DFT results

formula	symmetry	system	theory	remark	result
Sn4GeS5Se5	-	Se(S)⁰ (site 4 of 5) in a sheet, 30-atom simulation cell	DFT-HSE06	doubtful	conduction band minimum below the vacuum level 5.40 eV
Rb2Li4SbBi	Pmm2	Li(Sb)⁰, 32-atom simulation cell	DFT-r2SCAN	-	total spin magnetic moment of the cell 2 Bohr magnetons; highest spin moment of any atom 0.020 Bohr magnetons
Cs2KIrO6	Fm-3m	S substituting for O, 1 in 24	DFT-HSE06	-	calculated highest occupied to lowest unoccupied eigenvalue gap 0.529 eV
MgMn2Rh3	P4/mmm	(101) surface, 11.4 Å film	r2SCAN+rVV10	-	net magnetization 1.48 μB per atom
Pd3Al	P4/mbm	Au substituting for Pd (site 1 of 3), 1 in 24	DFT-r2SCAN	-	D(E) averaged from about 0.4 eV below to about 0.4 eV above E_F 0.514 states/eV per atom
SiGe	P63mc	neutral Si vacancy (site 2 of 3), 36-atom cell, Ge-rich	DFT-PBEsol	doubtful	defect formation enthalpy ΔH_f 3.07 eV
La3ZnIn2	P4/mmm	(110) surface, 8.0 Å film	r2SCAN+SOC	-	vacuum work function 3.20 eV
Ti3GeN2	P6_3/mmc	C(N), 1 out of 16	DFT-HSE06	-	D(E) averaged from about 0.4 eV below to about 0.4 eV above E_F 0.324 states/eV per atom
Zr2Mg	-	(10-11) surface slab, ~14 Å thick	DFT-PBEsol	-	vacuum work function 3.86 eV
Zn2La5Te	I4/mcm	Zn(Te)⁰, 32-atom supercell, referenced to the pure elements	DFT-r2SCAN	-	defect formation enthalpy ΔH_f 2.88 eV
Al2PdTi3	Cmmm	In(Pd), 1 out of 6	DFT-HSE06	-	D(E) averaged from about 0.4 eV below to about 0.4 eV above E_F 0.699 states/eV per atom
B19 PtTi	Pmma	-	MS2	-	D(E) averaged from about 0.4 eV below to about 0.4 eV above E_F 0.925 states/eV per atom